CuMoF$_{6}$ (space group R-3, #148) | GAM | magnetic moment: 0.1 μB/atom
Sc$_{2}$SeO$_{5}$ (space group Aem2, #39) | r²SCAN+rVV10 | formation energy per atom: -2.7 eV/atom